DFT results

Nb$_{2}$Se$_{3}$S (space group P3m1) by r2SCAN+rVV10 → net magnetization 0.15 T, spin polarisation P(E$_{F}$) -62 %
TlSnVBr$_{6}$ (space group P312) by r2SCAN+U+rVV10 → conduction-band density-of-states effective mass 6.9 m_0, effective density of states in the conduction band at room temperature 4.6e+20 cm⁻³, gap to the next-higher conduction band in the same spin channel 2.19 eV, m$_{h}$* 11 m_0, density-of-states mass m$_{d}$* for holes 12 m_0, N$_{V}$ (300 K) 1e+21 cm⁻³
HfCoSi (space group Cmcm) by r2SCAN → interband contribution to ε$_{2}$ at 3 eV 12, interband contribution to ε$_{2}$ at 5 eV 8.2
Hf$_{2}$ZrPt$_{9}$ (space group P4/mmm) by r2SCAN → 5d-projected local density of states at the Fermi level per eV per hafnium atom 0.033, 4d-projected local density of states at the Fermi level per eV per zirconium atom 0.046, 5d-projected local density of states at the Fermi level per eV per platinum atom 0.019